Calculated properties

ordered Mg₀.₆Hg₀.₄Se in I4̄m2 by a photodiode's simulation (drift-diffusion, with HSE06's gap and carriers and r2SCAN+rVV10's spectrum) (remark: for evenly absorbed light, since the calculation absorbs none) => photodetector bandwidth 3.64 GHz, J_sat 991.9 A/cm²
bismuth tetroxide in C2/c by a photodiode's simulation (drift-diffusion, with HSE06's gap and AMSET on r2SCAN's bands) => photodetector bandwidth 1.47 GHz, bandwidth-efficiency product 1.47 GHz, J_sat 213.6 A/cm², quantum efficiency η at λ = 355 nm 100 %
eulytite-type BGO, wavelength: 248, thickness: 2000, diameter: 80, bias: 5, gap: HSE06, bands: hse06 by a photodiode's simulation (drift-diffusion, with HSE06's gap and carriers and r2SCAN's spectrum) => photodetector bandwidth 0.94 GHz, quantum efficiency η at λ = 248 nm 100 %, bandwidth-efficiency product 0.94 GHz, J_sat 118.4 A/cm²
Nb₂Cu₃K₃Se₈ in C2/c by a photodiode's simulation (drift-diffusion, with HSE06's gap and AMSET on r2SCAN's bands) => photodetector bandwidth 0.21 GHz, bandwidth-efficiency product 0.21 GHz, J_sat 11.9 A/cm², quantum efficiency η at λ = 355 nm 100 %
bismuth metasilicate in Cmc2₁ by a photodiode's simulation (drift-diffusion, with HSE06's gap and AMSET on r2SCAN's bands) => photodetector bandwidth 2.43 GHz, bandwidth-efficiency product 2.43 GHz, J_sat 716.5 A/cm², quantum efficiency η at λ = 193 nm 100 %
hexagonal GaYO₃ in P6₃cm by a photodiode's simulation (drift-diffusion, with HSE06's gap and AMSET on r2SCAN's bands) => photodetector bandwidth 8.44 GHz, bandwidth-efficiency product 8.44 GHz, J_sat 686.0 A/cm², quantum efficiency η at λ = 193 nm 100 %
Mg2CdSe3 in Cmc21, wavelength: 470, thickness: 500, diameter: 20, bias: 1.2, gap: HSE06, bands: semilocal by a photodiode's simulation (drift-diffusion, with HSE06's gap and AMSET on r2SCAN's bands) (remark: for evenly absorbed light, since the calculation absorbs none) => photodetector bandwidth 8.11 GHz, J_sat 2162.8 A/cm²